Calculated properties

Q: What does PBE0 give for AlBiS$_{3}$ (R3c) (at 0.5 GPa)?
A: The computed smallest direct gap is 3.188 eV.

Task: estimate the HSE06@PBE result for GaAlSb2 (P-4m2) (-1% biaxial strain in the (001) plane).
Answer: computed smallest direct gap 1.002 eV

Task: estimate the HSE06 hybrid DFT result for InSc$_{2}$N$_{3}$ (Immm).
Answer: computed smallest direct gap 2.870 eV

Task: estimate the DFT (PBE) result for ilmenite-type SnMnO$_{3}$ (-2.25% biaxial strain parallel to (0001)).
Answer: computed smallest direct gap 0.195 eV